Simulation summary

| crystal | space group | theory | remark | atomic volume [A^3/atom] |
|---|---|---|---|---|
| MgSc2MnO6 | R-3 | CHGNet 0.3.0 (machine-learned potential) | - | 11 |
| ordered Hg$_{0.5}$Zn$_{0.5}$O | I$\bar{4}$2d, no. 122 | GGA-PBEsol | - | 14 |
| Pt$_5$Ni | Pm, no. 6 | EAM (force field) | - | 14 |
| Hf3Pt2Ag3 | P-62m | GGA-PBEsol | - | 18 |
| BeGeAs2 | I-42d | GGA-PBEsol | - | 20 |
| InGa4Bi | P6/mmm | PET-OMat-S (machine-learned potential) | doubtful: it relaxed to a cell whose proportions differ from the given one's by over 8% | 23 |
| V8AlGe2 | C2/m | r²SCAN | - | 14 |
| Fr$_2$Ni$_3$Te$_4$ | Fmmm, no. 69 | PET-MAD-S 1.6 (machine-learned potential) | - | 34 |
| Ga2Al3BSb5As | Cm | MACE-MPA-0 (machine-learned potential) | - | 27 |
| W$_2$BC$_2$ | Imm2, no. 44 | r²SCAN | - | 9 |
| SrSnS$_2$F | P4/nmm, no. 129 | r²SCAN | - | 21 |
| Ba3In2Bi4 | C2/m | PET-OMAD-S (machine-learned potential) | - | 37 |
| Pb$_3$GeSe$_4$ | Pm, no. 6 | r2SCAN+rVV10 | - | 30 |
| CoPt$_2$Ni$_2$ | R3m, no. 160 | GGA-PBEsol | - | 13 |
| Ru$_4$Co$_5$ | I4/mmm, no. 139 | MACE-MPA-0 (machine-learned potential) | - | 12 |
| BaCuGa2 | Cmcm | GGA-PBEsol | - | 22 |
| In$_2$Sb$_2$Te$_5$S | Cm, no. 8 | r2SCAN+D3(BJ) | - | 31 |
| Ba$_2$SiTe$_4$ | Ama2, no. 40 | PET-OMat-S (machine-learned potential) | - | 40 |
| RbNaCuAs | P2$_1$/m, no. 11 | GGA-PBEsol | - | 27 |
| BaAuNiSn$_2$ | P4/nmm, no. 129 | GGA-PBEsol | - | 23 |
| potassium hexafluoroiridate(V) | R$\bar{3}$m, no. 166 | SevenNet-0 (machine-learned potential) | - | 16 |
| La$_2$Pd$_7$PtAl$_6$ | Pm, no. 6 | GGA-PBEsol | - | 17 |
| TaWN | P31m | GGA-PBEsol | - | 13 |
| WTiO$_4$ | Pmc2$_1$, no. 26 | r²SCAN | - | 16 |
| ordered Cd$_{0.25}$Hg$_{0.75}$Se | P$\bar{4}$3m, no. 215 | mBEEF | - | 30 |
| Ta$_2$V$_4$RhNi | Pm, no. 6 | PET-OMat-S (machine-learned potential) | - | 14 |
| YLuNi$_8$Cd$_2$ | P$\bar{4}$m2, no. 115 | BEEF-vdW | - | 15 |
| Fe$_5$Ag$_4$Ni | Pmmm, no. 47 | PET-OMat-S (machine-learned potential) | - | 14 |
| Zr2NbCo4Ge4 | Imm2 | GGA-PBEsol | - | 14 |
| InAu$_5$Sb$_2$ | P2$_1$/m, no. 11 | r²SCAN | - | 22 |
| Pt$_5$Zn$_4$Ga | P4/mmm, no. 123 | r²SCAN | - | 14 |
| Al$_2$InSi$_3$C$_3$N$_3$ | P31m, no. 157 | PBE0 | - | 11 |